Cs₂SnP₂ (cesium tin phosphide) (Ibam); DFT (r2SCAN); formation energy -0.51 eV/atom
MoAs₂Te₂ (P3m1); r²SCAN+rVV10; formation energy -0.17 eV/atom
RaZrO₃ (radium zirconium oxide) (Pm3̄m); r²SCAN+rVV10; formation energy -3.60 eV/atom
Sc-Hf-Zr compound ScHfZr₂ (P6̄m2); DFT (r2SCAN); formation energy 0.01 eV/atom
Sc₃SnB (scandium tin boride) (Pm3̄m); r²SCAN+rVV10; formation energy -0.70 eV/atom
MgBe₂Cl₆ (magnesium beryllium chloride) (C2/c); r²SCAN+rVV10; formation energy -1.81 eV/atom
BaIrP (P213); r²SCAN+rVV10; formation energy -1.08 eV/atom
Mg₃SnTe (magnesium tin telluride) (P3m1); r²SCAN+rVV10; formation energy -0.45 eV/atom
AlAuGeSe₄ (C2); DFT (r2SCAN); formation energy -0.49 eV/atom
chalcopyrite ZnGeP2 (I-42d); DFT (r2SCAN); formation energy -0.29 eV/atom [experiment: formation enthalpy -96.7 kJ/mol]
Sc₄Se₄S (I4/m); DFT-PBEsol; formation energy -1.80 eV/atom
CsK2P (Fm-3m); r²SCAN+rVV10; formation energy -0.36 eV/atom
Ba2LuSbS2 (I4/mmm); r²SCAN+rVV10; formation energy -1.94 eV/atom
LaP₅ (lanthanum phosphide) (P2₁/m); DFT (r2SCAN); formation energy -0.69 eV/atom
RuCaBH (P4/nmm); DFT (r2SCAN); formation energy -0.51 eV/atom
Na₂CdSe₂ (sodium cadmium selenide) (P3m1); r²SCAN+rVV10; formation energy -1.04 eV/atom